First-principles data

short-circuited Ta(110)/wurtzite ZnO(0001)/Ta(110) capacitor, 8 cation planes thick, bcc Ta strained to fit the film, single domain, at the interface that the polarization points toward / r2SCAN+rVV10 (remark: not checked against measurements; an electrode reconstructed; an interface reacted; the film reconstructed here) / interfacial O–Ta contact density (O in the film, Ta in the electrode): 31.0 per nm² / minimum distance between O in the film and Ta in the electrode: 2.02 angstrom / average contact length d_avg from oxygen in the film to tantalum in the electrode: 2.09 angstrom / interfacial Zn–Ta contact density (Zn in the film, Ta in the electrode): 22.2 per nm² / minimum distance between Zn in the film and Ta in the electrode: 2.65 angstrom / average contact length d_avg from zinc in the film to tantalum in the electrode: 3.05 angstrom